DFT results

1. Pb2F2ClBr (P4mm, No. 99), O on the Cl site, 1 in 4: DFT (PBE) mean distance from the doped site to its 8 nearest neighbours 2.907 Å, change in volume per atom 2.130 %
2. MnP-type NiSi (Pnma), Al substituting for Si, 1 in 16: r2SCAN meta-GGA mean distance from the doped site to its 8 nearest neighbours 2.473 Å, change in volume per atom 0.431 %
3. SrH2 (Fm-3m, No. 225), Ag on the Sr site, 1 in 16: DFT (PBEsol) mean distance from the doped site to its 8 nearest neighbours 2.672 Å, change in volume per atom -0.689 %
4. SnCuLi2 (F-43m, No. 216), Ni on the Cu site, 25% Ni: r2SCAN meta-GGA (remark: doubtful) mean distance from the doped site to its 8 nearest neighbours 2.672 Å
5. Pd3NaO4 (Pm-3n, No. 223), Pb on the Na site, 1 in 4: DFT (PBE) (remark: doubtful) mean distance from the doped site to its 8 nearest neighbours 2.461 Å